PBE0-D3(BJ)//ωB97X-D3(BJ) gives dissociative electron attachment to gas-phase OsBr₃ yielding Br⁻ and OsBr₂ (remark: not checked against measurements) a minimum energy thermochemically required for the reaction at 0 K of -0.51 eV.
hybrid DFT (HSE06) predicts that a substitutional As impurity at the Zr site in ordered PbZr₀.₅Ti₀.₅O₃ (R3m) has a nearest-neighbour distance d_NN of As (neighbour: O), charge +1 of 1.78 Å, a Δr(As) from the lattice site, q = +1 of 0.26 Å, a nearest-neighbour distance d_NN of As (neighbour: O), charge -1 of 1.79 Å and a Δr(As) from the lattice site, q = -1 of 0.33 Å.
HSE06 ΔSCF on r²SCAN+rVV10 geometries gives an F atom (bonded to Mo, and to Ga of the surface) of intact adsorbed MoF6 on bare amorphous InGaZnO4 (coverage 0.86 per nm²) (remark: not checked against measurements; one small patch, and a learned potential made the glass; partly dissociated, with a bond stretched by over 18%; a bond of the surface opens) a chemical shift ΔE_b of the fluorine 1s binding energy relative to fluorine bonded to molybdenum in MoF₆ vapour of -1.85 eV.
r²SCAN with semicore states gives an O atom (bonded to 1 Ga and 3 Zn at 1.83 to 2.30 Å) in amorphous Ga-Zn mixed oxide with a molar Ga-to-Zn ratio of 1:5 (defect-free, melt-quenched sample 1) (remark: such values missed their lab check; a learned potential made the glass) a nuclear quadrupole coupling constant C_Q of ¹⁷O of 2.47 MHz.
ωB97M-V/C-PCM//B3LYP-D4 with no outer waters and a literature proton hydration energy gives the aqueous equilibrium [PO3(OH)]²⁻ ⇌ [PO4]³⁻ + H⁺ (remark: the same calculation in ωB97M-V/SMD missed its lab check) a pKa value at 25 °C of 29.7.
r²SCAN with HSE06 band edges predicts that B at an interstitial site in 4H-SiC (remark: a lower state may be missing) has a highest stable charge q of 3 e and a lowest stable defect charge state of -1 e.
PBE0-D3(BJ) predicts that the gas-phase reaction CH3CH2I → C2H4 + HI (remark: not checked against measurements) has a molar enthalpy of reaction at 298 K of 104.6 kJ/mol and a reaction entropy at 298 K and 1 bar of 131 J/(mol K).
hybrid DFT (HSE06) predicts that B on Si's site next to Te on Si's site in diamond cubic Si (Fd-3m) (in its lowest form at each charge) (remark: a charge isn't stable at this strain) has a change in defect formation energy at -2% biaxial strain in the (001) plane, most favorable orientation, charge state 0 of -124 meV and a change in defect formation energy at +2% biaxial strain in the (001) plane, most favorable orientation, charge state 0 of 29 meV.